* Mg2Nb2S7 in C2/m: r²SCAN formation enthalpy -1.12 eV per atom
* tetragonal ordered HgS₀.₈Te₀.₂ in I4̄: BLYP+D3(BJ) (remark: doubtful: it includes the strain energy of another functional's geometry) formation enthalpy -0.43 eV per atom
* tetragonal ordered Cd₀.₂Hg₀.₈Se in I4̄: GGA-PBEsol formation enthalpy -0.28 eV per atom
* tetragonal RhIrTi₄ in P4/mmm: MACE-MPA-0 (machine-learned potential) formation enthalpy -0.67 eV per atom
* monoclinic In₃AsS₃ in Cm: GGA-PBEsol formation enthalpy -0.42 eV per atom
* tetragonal Sn₄AuPd in P4/mmm: DFT-LDA formation enthalpy -0.28 eV per atom
* MgBeSi2As4 in I-4: PBEsol+D3 formation enthalpy -0.21 eV per atom
* Sr3Sc4O9 in R-3: MACE-MPA-0 (machine-learned potential) formation enthalpy -3.39 eV per atom